Computed values

rhombohedral Hf2V3Pt (R-3m)
functional: PET-OMAD-S (machine-learned potential)
shear modulus (Hill average): 64.83 GPa
Young's modulus (Hill average): 172.3 GPa
elastic constant C11: 235.5 GPa
elastic constant C12: 132.1 GPa
elastic constant C13: 124.1 GPa
elastic constant C33: 286.1 GPa

Ag2NbAsO6 (P-1)
functional: SevenNet-l3i5 (machine-learned potential)
shear modulus (Hill average): 17.64 GPa
Young's modulus (Hill average): 47.47 GPa
Poisson's ratio (Hill average): 0.346
longitudinal speed of sound in a polycrystal: 3.795 km/s
transverse speed of sound in a polycrystal: 1.843 km/s
elastic Debye temperature: 248.2 K

HfZrRuZn (I4/mmm)
functional: PET-MAD-S 1.6 (machine-learned potential)
shear modulus (Hill average): 41.68 GPa
Young's modulus (Hill average): 112.7 GPa
elastic constant C11: 180.6 GPa
elastic constant C12: 97.52 GPa
elastic constant C13: 107.2 GPa
elastic constant C33: 153.7 GPa

CuZn2Ga (Pmm2)
functional: PET-OMAD-S (machine-learned potential)
shear modulus (Hill average): 16.69 GPa
Young's modulus (Hill average): 47.28 GPa
Poisson's ratio (Hill average): 0.416
longitudinal speed of sound in a polycrystal: 3.807 km/s
transverse speed of sound in a polycrystal: 1.440 km/s
elastic Debye temperature: 203.7 K

CdHg3SSeTe2 (Cm)
functional: Stillinger-Weber (force field)
shear modulus (Hill average): 18.46 GPa
Young's modulus (Hill average): 49.16 GPa
Poisson's ratio (Hill average): 0.332
longitudinal speed of sound in a polycrystal: 3.128 km/s
transverse speed of sound in a polycrystal: 1.570 km/s
elastic Debye temperature: 168.8 K

KInS (Cmcm)
functional: PET-MAD-S 1.6 (machine-learned potential)
shear modulus (Hill average): 12.37 GPa
Young's modulus (Hill average): 31.71 GPa
Poisson's ratio (Hill average): 0.282
longitudinal speed of sound in a polycrystal: 3.410 km/s
transverse speed of sound in a polycrystal: 1.878 km/s
elastic Debye temperature: 202.0 K

orthorhombic SrPtO3 (Cmcm)
functional: MACE-MPA-0 (machine-learned potential)
shear modulus (Hill average): 58.20 GPa
Young's modulus (Hill average): 151.7 GPa
Poisson's ratio (Hill average): 0.303
longitudinal speed of sound in a polycrystal: 4.911 km/s
transverse speed of sound in a polycrystal: 2.609 km/s
elastic Debye temperature: 370.6 K

SnPbTi2O6 (I4mm)
functional: vdW-DF2
shear modulus (Hill average): 36.42 GPa
Young's modulus (Hill average): 91.83 GPa
highest zone-centre vibration of the computed cell: 787.5 cm⁻¹
energy of mixing from PbTiO3 and SnTiO3 in the P4mm structure: -2.662 meV/atom
Poisson's ratio (Hill average): 0.261
longitudinal speed of sound in a polycrystal: 4.409 km/s

tetragonal MnNi5Sn2N2 (I4/mmm)
functional: SevenNet-l3i5 (machine-learned potential)
shear modulus (Hill average): 31.76 GPa
Young's modulus (Hill average): 89.22 GPa
highest zone-centre vibration of the computed cell: 569.6 cm⁻¹
Poisson's ratio (Hill average): 0.405
longitudinal speed of sound in a polycrystal: 4.832 km/s
transverse speed of sound in a polycrystal: 1.933 km/s

monoclinic MoP2 (molybdenum diphosphide) (C2/m)
functional: PET-OMat-S (machine-learned potential)
shear modulus (Hill average): 92.00 GPa
Young's modulus (Hill average): 232.4 GPa
Poisson's ratio (Hill average): 0.263
longitudinal speed of sound in a polycrystal: 6.942 km/s
transverse speed of sound in a polycrystal: 3.936 km/s
elastic Debye temperature: 531.7 K

monoclinic Cd2AgInS4 (Cm)
functional: r2SCAN meta-GGA
shear modulus (Hill average): 15.65 GPa
Young's modulus (Hill average): 43.04 GPa
Poisson's ratio (Hill average): 0.375
longitudinal speed of sound in a polycrystal: 4.054 km/s
transverse speed of sound in a polycrystal: 1.811 km/s

triclinic Ta4W4TiRu (P-1)
functional: PET-OMat-S (machine-learned potential)
shear modulus (Hill average): 82.69 GPa
Young's modulus (Hill average): 221.7 GPa
highest zone-centre vibration of the computed cell: 264.5 cm⁻¹
energy of mixing from Ta2W2Ru and Ta2W2Ti in the C2/m structure: -76.38 meV/atom
Poisson's ratio (Hill average): 0.340
longitudinal speed of sound in a polycrystal: 4.621 km/s

monoclinic BeZnTeSe (Cc)
functional: PET-MAD-S 1.6 (machine-learned potential)
shear modulus (Hill average): 36.05 GPa
Young's modulus (Hill average): 89.54 GPa
highest zone-centre vibration of the computed cell: 485.5 cm⁻¹
energy of mixing from BeZnTe2 and BeZnSe2 in the I-42d structure: 20.44 meV/atom
Poisson's ratio (Hill average): 0.242
longitudinal speed of sound in a polycrystal: 4.516 km/s

CsTaOCl4 (C2)
functional: DFT (PBEsol)
shear modulus (Hill average): 8.09 GPa
Young's modulus (Hill average): 19.45 GPa
Poisson's ratio (Hill average): 0.202
longitudinal speed of sound in a polycrystal: 2.282 km/s
transverse speed of sound in a polycrystal: 1.394 km/s
elastic Debye temperature: 153.0 K

rhombohedral HfSH2 (R3m)
functional: DFT (PBEsol)
shear modulus (Hill average): 86.47 GPa
Young's modulus (Hill average): 212.9 GPa
elastic constant C11: 268.3 GPa
elastic constant C12: 81.63 GPa
elastic constant C13: 47.11 GPa
elastic constant C33: 299.1 GPa

monoclinic Fe8CoNi3 (C2/m)
functional: SevenNet-l3i5 (machine-learned potential)
shear modulus (Hill average): 57.44 GPa
Young's modulus (Hill average): 153.5 GPa
highest zone-centre vibration of the computed cell: 273.4 cm⁻¹
Poisson's ratio (Hill average): 0.336
longitudinal speed of sound in a polycrystal: 5.365 km/s
transverse speed of sound in a polycrystal: 2.664 km/s

MoAu3 (Pmmn)
functional: r2SCAN meta-GGA
remark: doubtful
shear modulus (Hill average): 40.94 GPa
Young's modulus (Hill average): 112.2 GPa
Poisson's ratio (Hill average): 0.370
longitudinal speed of sound in a polycrystal: 3.486 km/s
transverse speed of sound in a polycrystal: 1.581 km/s
elastic Debye temperature: 204.8 K

Sr2ZnSe2F2 (P-4m2)
functional: DFT (PBEsol)
shear modulus (Hill average): 32.66 GPa
Young's modulus (Hill average): 82.58 GPa
elastic constant C11: 118.5 GPa
elastic constant C12: 25.27 GPa
elastic constant C13: 41.65 GPa

monoclinic BaAs2P (C2/m)
functional: DFT (PBEsol)
shear modulus (Hill average): 23.22 GPa
Young's modulus (Hill average): 59.03 GPa
Poisson's ratio (Hill average): 0.271
longitudinal speed of sound in a polycrystal: 3.809 km/s
transverse speed of sound in a polycrystal: 2.134 km/s

orthorhombic BaSr2FeO5 (Immm)
functional: DFT (PBEsol)
remark: doubtful
shear modulus (Hill average): 57.56 GPa
Young's modulus (Hill average): 147.5 GPa
Poisson's ratio (Hill average): 0.281
longitudinal speed of sound in a polycrystal: 5.682 km/s
transverse speed of sound in a polycrystal: 3.134 km/s
elastic Debye temperature: 430.2 K

monoclinic YSbO4 (P21/c)
functional: MACE-MPA-0 (machine-learned potential)
shear modulus (Hill average): 73.22 GPa
Young's modulus (Hill average): 188.7 GPa
Poisson's ratio (Hill average): 0.289
longitudinal speed of sound in a polycrystal: 6.612 km/s
transverse speed of sound in a polycrystal: 3.604 km/s
elastic Debye temperature: 502.8 K

orthorhombic CsYLuF7 (Amm2)
functional: SevenNet-0 (machine-learned potential)
shear modulus (Hill average): 30.40 GPa
Young's modulus (Hill average): 78.90 GPa
Poisson's ratio (Hill average): 0.298
longitudinal speed of sound in a polycrystal: 4.615 km/s
transverse speed of sound in a polycrystal: 2.476 km/s
elastic Debye temperature: 315.6 K

orthorhombic ordered HgS0.8Se0.2 (Imm2)
functional: DFT (PBEsol)
shear modulus (Hill average): 15.42 GPa
Young's modulus (Hill average): 42.50 GPa
Poisson's ratio (Hill average): 0.378
longitudinal speed of sound in a polycrystal: 3.193 km/s
transverse speed of sound in a polycrystal: 1.413 km/s
elastic Debye temperature: 160.2 K

monoclinic KHCl2 (C2/c)
functional: MACE-MPA-0 (machine-learned potential)
remark: doubtful: it relaxed to a cell whose proportions differ from the given one's by over 8%
shear modulus (Hill average): 3.29 GPa
Young's modulus (Hill average): 8.96 GPa
Poisson's ratio (Hill average): 0.364
longitudinal speed of sound in a polycrystal: 3.075 km/s
transverse speed of sound in a polycrystal: 1.420 km/s
elastic Debye temperature: 156.3 K

orthorhombic MgP2 (Pna21)
functional: MACE-MPA-0 (machine-learned potential)
shear modulus (Hill average): 15.66 GPa
Young's modulus (Hill average): 42.94 GPa
Poisson's ratio (Hill average): 0.371
longitudinal speed of sound in a polycrystal: 6.063 km/s
transverse speed of sound in a polycrystal: 2.743 km/s
elastic Debye temperature: 324.1 K

hexagonal BaGeSb (P-6m2)
functional: PET-MAD-S 1.6 (machine-learned potential)
shear modulus (Hill average): 13.21 GPa
Young's modulus (Hill average): 35.60 GPa
elastic constant C11: 64.93 GPa
elastic constant C12: 54.44 GPa
elastic constant C13: 12.60 GPa
elastic constant C33: 68.54 GPa

hexagonal Ca2PdAuP2 (P-6m2)
functional: MACE-MPA-0 (machine-learned potential)
shear modulus (Hill average): 32.62 GPa
Young's modulus (Hill average): 85.87 GPa
elastic constant C11: 156.4 GPa
elastic constant C12: 84.36 GPa
elastic constant C13: 49.25 GPa
elastic constant C33: 81.44 GPa

Ga5NP3As (Imm2)
functional: GFN1-xTB (tight binding)
shear modulus (Hill average): 36.63 GPa
Young's modulus (Hill average): 93.38 GPa
Poisson's ratio (Hill average): 0.275
Vickers hardness (empirical estimate): 5.531 GPa
longitudinal speed of sound in a polycrystal: 5.263 km/s
transverse speed of sound in a polycrystal: 2.933 km/s

cubic NaMgBi (F-43m)
functional: DFT (PBEsol)
shear modulus (Hill average): 17.31 GPa
Young's modulus (Hill average): 43.46 GPa
elastic constant C11: 52.68 GPa
elastic constant C12: 18.06 GPa
elastic constant C44: 17.31 GPa
Poisson's ratio (Hill average): 0.255

V6WGe (Pm-3)
functional: PET-OMat-S (machine-learned potential)
shear modulus (Hill average): 65.08 GPa
Young's modulus (Hill average): 175.2 GPa
elastic constant C11: 290.0 GPa
elastic constant C12: 139.4 GPa
elastic constant C44: 59.02 GPa
Poisson's ratio (Hill average): 0.346

tetragonal In2BP3 (I-4m2)
functional: DFT (PBEsol)
shear modulus (Hill average): 40.27 GPa
Young's modulus (Hill average): 104.5 GPa
elastic constant C11: 141.0 GPa
elastic constant C12: 39.89 GPa
elastic constant C13: 65.17 GPa

Cd2ZnS2Te (I-4m2)
functional: DFT (PBEsol)
shear modulus (Hill average): 17.12 GPa
Young's modulus (Hill average): 46.74 GPa
elastic constant C11: 90.34 GPa
elastic constant C12: 34.11 GPa
elastic constant C13: 50.05 GPa